| Formula | System | Theory | Remark | Electron affinity [eV] |
|---|---|---|---|---|
| ordered W$_{0.5}$Mo$_{0.5}$S$_{2}$ | two-dimensional (2D) nanosheet, -1.5% biaxial strain in its plane | rev-vdW-DF2 | - | 4.2 |
| MoSSe | sheet, +3% biaxial strain in its plane | DFT (PBEsol) | doubtful | 4.1 |
| In$_{3}$Se$_{2}$S | two-dimensional (2D) nanosheet, +1.5% biaxial strain in its plane | DFT (r2SCAN) | doubtful | 4.5 |
| ordered SnS$_{1.25}$Se$_{0.75}$ | two-dimensional (2D) nanosheet, +1.2% biaxial strain in its plane | PBEsol+D3 | doubtful | 5.3 |
| GeAsSe | sheet, -1% uniaxial strain in its plane, at right angles to a shortest lattice vector | DFT (PBEsol) | - | 3.9 |
| ordered GaTe$_{0.5}$Se$_{0.5}$ | two-dimensional (2D) nanosheet | HSE06@PBE | doubtful | 3.4 |
| GeBiSbTe4 | sheet | DFT (r2SCAN) | doubtful | 4.3 |
| WTe$_{2}$ | two-dimensional (2D) nanosheet, +1.6% uniaxial strain in its plane, at right angles to a shortest lattice vector | DFT (r2SCAN) | - | 3.6 |
| HfSeTe | two-dimensional (2D) nanosheet, +3% biaxial strain in its plane | DFT (PBEsol) | doubtful | 4.7 |
| BAs | two-dimensional (2D) nanosheet | hybrid DFT (HSE06) | - | 4.0 |
| InOCl | two-dimensional (2D) nanosheet | hybrid DFT (HSE06) | - | 4.7 |
| MoSeTe | sheet | LAK | doubtful | 4.4 |